First-principles data

Q: What does r2SCAN+D4 give for neutral O in an interstitial position in ordered InP0.375As0.625 (R3m, rhombohedral) (48-atom cell, from the pure elements) (remark: doubtful: it includes the strain energy of another functional's geometry)?
A: The defect formation energy is -1.61 eV.

Q: What does B3LYP give for Ce substituting for Gd in hexagonal Gd2O3 (P-3m1) (1 in 12)?
A: The calculated largest energy gap near the Fermi level is 2.962 eV, the calculated energy gap between occupied and unoccupied states is 2.721 eV, the total spin magnetic moment of the cell is 78 Bohr magnetons and the maximum spin magnetic moment on a single atom is 6.839 Bohr magnetons.
Experiment gives undoped Gd2O3 (Ia-3) a band gap of 5.3 eV (approximate).

Q: What does r2SCAN+D3(BJ) give for a Bi-for-vanadium substitution in Hf1 O4 V1 (C2/m, monoclinic) (1 in 6)?
A: The total spin magnetic moment of the cell is 4 Bohr magnetons and the maximum spin magnetic moment on a single atom is 0.793 Bohr magnetons.

Task: estimate the v2-sregTM result for Ga6 La2 Ni1 (Fm-3m, cubic).
Answer: calculated electronic band gap 0.00 eV

Q: What does DFT-PBEsol give for F6 Mn1 Ni1 (R-3, rhombohedral) (remark: without LO-TO splitting)?
A: The highest phonon wavenumber at q = 0 (without LO–TO splitting) is 565 cm⁻¹.

Task: estimate the DFT-PBEsol result for the (110) surface plane of Cr1 Mg2 N4 Sr1 (Pmn2_1, orthorhombic) (8.8 Å film).
Answer: surface energy per unit area 1.05 J/m²

Task: estimate the PBE0-1/3 result for Cu2 Si1 Te3 (Cc, monoclinic).
Answer: calculated largest energy gap near the Fermi level 1.914 eV and calculated energy gap between occupied and unoccupied states 1.914 eV

Q: What does DFT-PBEsol give for a slab cut parallel to the (11-20) plane of Ge2 Pt2 Zn1 (about 9 Å thick (on the ordered crystal's own axes), with Pd for the outermost Pt)?
A: The calculated electronic band gap is 0.00 eV.

Task: estimate the HISS result for the (100) surface plane of Ag1 In1 Sr1 Zn2 (Imm2, orthorhombic) (4.3 Å film).
Answer: mean density of states in a window of roughly ±0.2 eV centred on EF 0.569 states/eV per atom

Q: What does DFT (r2SCAN) give for Hf substituting for Sc (site 2 of 2) in Sc3S4 (Cmmm) (1 in 12)?
A: The unit-cell parameter a is 7.384 Å, the unit-cell edge length b is 10.23 Å, the c lattice constant is 3.681 Å, the average distance from the dopant site to its 6 nearest neighbors is 2.564 Å and the per-atom volume change ΔV/V0 is -0.762 %.

Task: estimate the r2SCAN+D3(BJ) result for a two-dimensional structure of Mo1 Re1 S4 (C2/m, monoclinic) (2 layers).
Answer: vacuum work function 5.97 eV

Task: estimate the rev-vdW-DF2 result for a Bi-for-S substitution (site 3 of 4) in Hf1 S8 Ta1 Zr2 (C2/m, monoclinic) (1 in 16).
Answer: mean density of states in a window of roughly ±0.4 eV centred on EF 0.391 states/eV per atom

Task: estimate the SCAN result for the (100) surface plane of ordered MgS0.2Te0.8 (I-4m2, tetragonal) (9.0 Å film) (remark: doubtful: the cells may differ in a second way, such as a distortion that only some of them made, so their differences needn't come from the stated change).
Answer: E_vac − E_VBM 5.99 eV

Task: estimate the DFT (r2SCAN) result for ordered ZnSn0.5Ge0.5WO6 (P-3, trigonal).
Answer: E_f -1.92 eV atom⁻¹

Q: What does DFT (LDA) give for Zn substituting for In in H2InAsO5 (P-1) (1 in 4)?
A: The total spin magnetic moment of the cell is 1 Bohr magnetons and the maximum spin magnetic moment on a single atom is 0.474 Bohr magnetons.

Task: estimate the PET-OMAD-S (machine-learned potential) result for Al4 Ga2 La1 (Cmmm, orthorhombic).
Answer: GH 9.02 GPa, isotropic Young's modulus in the Voigt–Reuss–Hill (VRH) scheme 25.94 GPa, Voigt-Reuss-Hill Poisson ratio ν_VRH 0.438, aggregate compressional wave velocity VP 4.106 km s⁻¹, vt (polycrystal) 1.361 km s⁻¹ and Debye temperature derived from elastic moduli 173.3 K

Q: What does PET-OMAD-S (machine-learned potential) give for Ag1 Br2 I1 (C2/m, monoclinic)?
A: The volume per atom is 29.8 Å³ per atom.

Q: What does vdW-DF3-opt1 give for an Au-for-Co substitution in L12 TaCo3 (Pm-3m, cubic) (1 in 24)?
A: The mean density of states in a window of roughly ±0.4 eV centred on EF is 1.069 states/eV per atom.

Task: estimate the DFT (r2SCAN) result for the (100) surface of RbKBi2O4 (C2) (6.5 Å film).
Answer: E_vac − E_CBM 2.19 eV

Task: estimate the DFT-PBEsol result for Hf4 Se1 (I-42d, tetragonal).
Answer: mean density of states in a window of roughly ±0.2 eV centred on EF 0.366 states/eV per atom, GH 53.51 GPa, isotropic Young's modulus in the Voigt–Reuss–Hill (VRH) scheme 140.3 GPa, single-crystal elastic constant C11 221.1 GPa, single-crystal elastic constant C12 89.34 GPa and single-crystal elastic constant C13 66.50 GPa

Q: What does optB88-vdW give for a two-dimensional structure of Cr1 Cu2 S4 (I-42m, tetragonal) (1 layer) (remark: doubtful: it includes the strain energy of another functional's geometry)?
A: The E_f is -0.39 eV atom⁻¹.

Task: estimate the DFT (r2SCAN) result for a Te-for-Sb substitution (site 4 of 4) in ordered In0.75Al0.25Sb (R3m, rhombohedral) (1 in 16).
Answer: unit-cell parameter a 4.591 Å, c lattice constant 44.91 Å, average distance from the dopant site to its 4 nearest neighbors 2.939 Å and per-atom volume change ΔV/V0 1.331 %

Q: What does DFT-PBEsol give for Ni9 Sc2 V1 (P4/mmm, tetragonal)?
A: The mean density of states in a window of roughly ±0.4 eV centred on EF is 0.721 states/eV per atom.

Task: estimate the r2SCAN+SOC result for the (110) surface plane of Ru1 Ta2 (P4/mmm, tetragonal) (9.0 Å film).
Answer: vacuum work function 4.54 eV

Q: What does rVV10 give for As2 F12 Mn1 (P-1, triclinic) (remark: doubtful)?
A: The directionally averaged hole effective mass (harmonic mean) is 4.694 mₑ.

Task: estimate the hybrid DFT (HSE06) result for the (001) surface of EuSnF7 (P21) (8.1 Å film).
Answer: calculated electronic band gap 4.84 eV

Q: What does DFT (r2SCAN) give for Ag14 Au1 Bi1 (Amm2, orthorhombic)?
A: The unit-cell parameter a is 9.579 Å, the unit-cell edge length b is 5.919 Å and the c lattice constant is 10.22 Å.

Task: estimate the DFT (LDA) result for the (100) surface plane of Cl6 Hg1 Mn1 Rb2 (Fm-3m, cubic) (10.8 Å film) (remark: not the ground state; doubtful: it includes the strain energy of another functional's geometry).
Answer: surface energy per unit area 0.38 J/m²

Q: What does DFT (r2SCAN) give for a Hf-for-Zr substitution (3-fold site) in Ge1 N2 Zr3 (P6_3/mmc, hexagonal) (1 in 18)?
A: The unit-cell parameter a is 3.233 Å, the c lattice constant is 19.18 Å, the average distance from the dopant site to its 3 nearest neighbors is 2.243 Å and the per-atom volume change ΔV/V0 is -0.240 %.

Task: estimate the PET-OMat-S (machine-learned potential) result for the (110) surface of CaMg4La5 (P4/mmm) (8.3 Å film).
Answer: surface energy per unit area 0.63 J/m²

Q: What does hybrid DFT (HSE06) give for the (110) surface plane of In3 Zr5 (Fmmm, orthorhombic) (7.6 Å film)?
A: The calculated electronic band gap is 0.00 eV.

Task: estimate the DFT-PBEsol result for a Zr-for-Ti substitution in B4 Hf1 Ti2 (Immm, orthorhombic) (1 in 10).
Answer: mean density of states in a window of roughly ±0.4 eV centred on EF 0.388 states/eV per atom